Compound; Symmetry; Case; Functional; Remark; Result
WMoSSe3; P21/m; at 1 GPa; vdW-DF2; -; hole effective mass mh* harmonically averaged over directions 0.974 m0
In5AlN4P2; P3m1; +2% uniaxial strain along [11-20]; r2SCAN; -; "length of lattice vector a 3.655 Å; lattice parameter c 18.21 Å; density 5.590 g/cm3; avg. NN distance rNN 2.164 Å; shortest bond length from N to its first coordination sphere 1.853 Å; maximum first-shell bond length around nitrogen 2.228 Å"
Zn2Fe3Ge; R-3m; spins parallel; LDA; -; "electronic DOS in a window of about ±0.2 eV centered on the Fermi energy 0.845 states/eV per atom; electron spin polarization in an energy window around EF -56.82 %; largest local spin magnetic moment μ_spin 1.903 Bohr magnetons"
CdB2O3F2; P31m; -; LDA; doubtful: it includes the strain energy of another functional's geometry; formation energy per atom -2.5 eV/atom
Ti2Nb2B3; R-3m; on the lattice of Ti2Nb2C3; r2SCAN; -; "avg. NN distance rNN 2.194 Å; average nearest-neighbor distance at the 6-coordinate B site 2.199 Å"
Cr2FeGaN; P4/mmm; -; PBEsol; -; "electronic DOS in a window of about ±0.2 eV centered on the Fermi energy 0.814 states/eV per atom; electron spin polarization in an energy window around EF -2.38 %; GH 131.1 GPa; E_VRH 334.1 GPa; elastic tensor component C11 509.6 GPa; elastic tensor component C12 113.5 GPa"
Zn3HgSe2Te2; Amm2; -; Stillinger-Weber (force field); -; compression modulus 63 GPa
Cu2HgSnTe4; I-42m; -1.2% uniaxial strain along [001]; SOGGA; -; volume 29 Å^3/atom
Cs3SO4Br; P-43m; -; PBEsol+D3; -; electron effective mass m* 0.46 m0
Ru2NiAl2; I4mm; +2.4% uniaxial strain along [001]; PET-OMat-S (machine-learned potential); -; volume 13 Å^3/atom
SnS2O8; C2/m; at 2 GPa; G0W0+BSE; -; "exciton binding energy (lowest direct state) 1.120 eV; 589 nm refractive index with excitonic contributions included 1.720"
SnCdSeTe; P63mc; on the lattice of SnZnSeTe; HSE06; -; theoretical band-gap energy 0.7 eV
CsHgAlP2; C2/m; -; PBEsol; without LO-TO splitting; ω_max(Γ) 425 cm-1
In2GaP2As; Immm; at 10 GPa; PBEsol; -; "spectral reflectance at 589 nm 53.98 %; n at 589 nm 5.234; n at 193 nm 1.140; extinction coefficient at 193 nm 2.447"
MgSc2SiSe6; R-3; -; r2SCAN; -; θD from the mean sound velocity 291.7 K
α-Bi2SeO5; -; +4.5% biaxial strain in the (010) plane, other dimensions held; r2SCAN+D3(BJ); -; "strain energy per atom 19.49 meV atom⁻¹; avg. in-plane stress (+ = tension) 3.709 GPa"
Nd2BiO2; I4/mmm; -; PBEsol; -; formation energy per atom -2.6 eV/atom
NbNi2Si; Fm-3m; -; SevenNet-0 (machine-learned potential); without LO-TO splitting; ω_max(Γ) 249 cm-1
Cs4CdZnPb2; C2/m; -; r2SCAN; -; "length of lattice vector a 8.590 Å; b 12.17 Å; lattice parameter c 7.163 Å; density 4.984 g/cm3; avg. NN distance rNN 3.348 Å; lattice angle β of the conventional cell 90.65 degrees"
W5Sn; Cmmm; -; r2SCAN; -; "density 17.35 g/cm3; avg. NN distance rNN 2.742 Å; length of lattice vector a 4.497 Å; b 13.59 Å; lattice parameter c 3.251 Å; average distance from the W site to its first coordination shell 2.935 Å"
Ca2PdIrIn; Pmmn; Pmmn order with 0% unlike pairs; r2SCAN; -; theoretical band-gap energy 0.0 eV
InCu2Sb; P21/m; -; PBEsol; -; formation energy per atom 0.0 eV/atom
Mn2B3; Cmcm; spins ferromagnetic; HSE06; -; theoretical band-gap energy 0.0 eV
La4Pd3Rh; P-1; +1% biaxial strain in the (001) plane; PBEsol; -; "electronic DOS in a window of about ±0.4 eV centered on the Fermi energy 0.692 states/eV per atom; strain energy per atom 1.258 meV atom⁻¹; avg. in-plane stress (+ = tension) 0.836 GPa"